Task: estimate the HSE06 result for the vacancy–H complex (V_Ga–H_i) in GaN (charge 0, spin 1, about Cs symmetry, nucleus: Ga with 4 N at 1.93 to 1.95 Å, 1.93 Å from the atom with the most spin, mean of 2 alike, the higher in isotropic coupling's size of 2 such) (remark: the isotropic part lacks core polarization).
Answer: A_iso(⁶⁹Ga) -50.8 MHz and b(⁶⁹Ga) (axial hf term, A∥ = a + 2b) -0.38 MHz

Task: estimate the PBEsol on HSE06 geometries result for substitutional W on the Ga site (W_Ga) in monoclinic Ga2O3 (charge +2, spin 1/2, on the Ga site with 6 O at a mean 2.00 Å, about Cs symmetry, nucleus: Ga with 4 O at 1.82 to 1.91 Å, 3.51 Å from the atom with the most spin, mean of 2 alike) (remark: the isotropic part lacks core polarization).
Answer: A_iso(⁶⁹Ga) 13.0 MHz and b(⁶⁹Ga) (axial hf term, A∥ = a + 2b) 0.94 MHz

Task: estimate the HSE06 result for an O self-interstitial (O_i) in ZnGaInO4 (P2/m) (Ga and Zn ordered in rows, charge -1, spin 1/2, about Cs symmetry, nucleus: Ga with 5 O at 1.82 to 2.09 Å, 3.35 Å from the atom with the most spin) (remark: this charge is never the stable one; the state is in doubt; the isotropic part lacks core polarization).
Answer: A_iso(⁶⁹Ga) -59.9 MHz and b(⁶⁹Ga) (axial hf term, A∥ = a + 2b) 2.67 MHz

Task: estimate the PBEsol on HSE06 geometries result for the N–vacancy complex (N_As–V_As) in GaAs (charge 0, spin 1/2, about C1 symmetry, nucleus: Ga with 4 As at 2.45 to 2.46 Å, 4.09 Å from the atom with the most spin) (remark: this charge is never the stable one; the isotropic part lacks core polarization).
Answer: A_iso(⁶⁹Ga) 87.3 MHz and b(⁶⁹Ga) (axial hf term, A∥ = a + 2b) 4.43 MHz